Calculated properties

At the PBEsol on r²SCAN geometries level, the recoil ejection of SiF from the surface of (100) silicon substrate, originally bare with buckled dimers in a p(2×2) pattern, that has taken up 1.7 × 10¹⁴ F atoms cm⁻² (SiF group with 3 Si–Si bonds to the solid and its Si at 1.51 Å below the outermost atom, launched as a whole along the outward normal, 1.18 nm² surface cell, T = 0 K) (remark: the same calculation in r2SCAN missed its lab check on differences between elements' cohesive energies) shows an unrelaxed binding energy of SiF (cost of removal as a neutral unit, all atoms fixed) of 5.85 eV.